First-principles data

Compound  Space group  Case  Method  Near-Fermi-level density of states (DOS, window half-width ≈ 0.4 eV) [states/eV per atom]
Sc2IrPt  Cmmm  neutral v_Ir defect, 32-atom host supercell  PBEsol  0.525
SrPtGa3  I4mm  -  HSE06  0.363
Nb5Ga4  P63/mcm  Si_Ga defect (9-fold site), 1 out of 16  PBEsol  0.484
ruthenium monoboride (RuB)  P-6m2  In_Ru defect, 1 out of 18  LDA  0.338
La4SnAsS2  P2/m  P_As defect, 1 out of 4  HSE06  0.263
SrHgPb  Cmc21  -  r²SCAN+SOC  0.234
BaPtBi  P-6m2  K_Ba defect, 1 out of 8  r2SCAN  0.628
Cu3Al4  R-3m  Sn substituting for Al (next to 6 Al and 6 Cu), 25% Sn  r²SCAN+D3(BJ)-ATM  0.293